Calculated properties

| formula | symmetry | system | functional | remark | result |
|---|---|---|---|---|---|
| TiAu₃NaTe₄ | P4̄3m | - | MS1 | - | formation enthalpy -0.50 eV atom⁻¹ |
| ZnLi₂Si | F4̄3m | - | PBEsol | - | isotropic Poisson ratio (VRH) 0.153; longitudinal sound speed in the polycrystalline material 6.347 km/s; transverse sound velocity vt of the polycrystalline aggregate 4.064 km/s; Debye temperature from elastic constants 561.4 K |
| RbO₂Cl | C2/c | - | MACE-MPA-0 (machine-learned potential) | doubtful: it relaxed to a cell whose proportions differ from the given one's by over 8% | formation enthalpy -0.87 eV atom⁻¹ |
| Ga₄Au₄Sc₂YLa | C2/m | - | r2SCAN | - | lowest optical-branch frequency at the BZ center (negative for an imaginary mode) 41.57 cm⁻¹ |
| Sr4SnTe5 | R-3m | - | PBEsol | without LO-TO splitting | maximum zone-center phonon frequency (no LO-TO splitting) 160 cm⁻¹ |
| ordered Ba₀.₇₅Sr₀.₂₅S₀.₂₅Se₀.₇₅ | Pmmm | - | PBEsol | - | longitudinal sound speed in the polycrystalline material 3.958 km/s; transverse sound velocity vt of the polycrystalline aggregate 2.262 km/s; Debye temperature from elastic constants 233.4 K |
| ordered In₀.₂₅Al₀.₇₅Sb | Pmm2 | under uniaxial strain of +1.6% in the [100] direction, other dimensions fixed | PBEsol | doubtful | relative permittivity εr (electronic contribution, averaged over directions) 13.32; orientationally averaged refractive index in the long-wavelength limit 3.650 |
| RuTaLiGe | F4̄3m | - | PBEsol | - | me* 0.37 m_e |